DFT results

Q: What does PBEsol give for La2BiTe (space group #67)?
A: The density of states within about 0.4 eV of the Fermi level is 0.524 states/eV per atom, the shear modulus (Hill average) is 28.26 GPa, the Young's modulus (Hill average) is 72.78 GPa, the Poisson's ratio (Hill average) is 0.288, the longitudinal speed of sound in a polycrystal is 3.553 km/s and the transverse speed of sound in a polycrystal is 1.940 km/s.

Q: What does rVV10 give for Ta4Se3S5 (space group #160)?
A: The density of states within about 0.4 eV of the Fermi level is 0.493 states/eV per atom, the shear modulus (Hill average) is 21.74 GPa, the Young's modulus (Hill average) is 56.03 GPa, the energy relative to the Cm order with 58% unlike pairs is 1.848 meV/atom and the Poisson's ratio (Hill average) is 0.288.

Task: estimate the OFR2 result for SiSbTe3 (space group #8).
Answer: density of states within about 0.4 eV of the Fermi level 0.424 states/eV per atom

Q: What does PBEsol give for Mo2Re2S3Te5 (space group #156) (under 2 GPa pressure)?
A: The density of states within about 0.4 eV of the Fermi level is 0.466 states/eV per atom and the largest spin moment on one atom is 0.000 μB.

Task: estimate the PBEsol result for Cu3As2O8 (space group #2) (remark: not the ground state; doubtful: two programs disagree under PBEsol).
Answer: density of states within about 0.4 eV of the Fermi level 0.267 states/eV per atom and spin polarisation near the Fermi level 12.57 %

Task: estimate the rev-vdW-DF2 result for Mo3VSe3Te5 (space group #156).
Answer: density of states within about 0.4 eV of the Fermi level 0.210 states/eV per atom, spin polarisation near the Fermi level -17.91 % and largest spin moment on one atom 0.820 μB

Task: estimate the rMS-RPBEl result for Ta3VMn4Co8 (space group Pm-3m) (+1.5% biaxial strain in the (111) plane).
Answer: density of states within about 0.4 eV of the Fermi level 0.508 states/eV per atom, spin polarisation near the Fermi level 64.40 % and largest spin moment on one atom 3.515 μB

Task: estimate the rev-vdW-DF2 result for Bi4S3 (space group #166).
Answer: density of states within about 0.4 eV of the Fermi level 0.174 states/eV per atom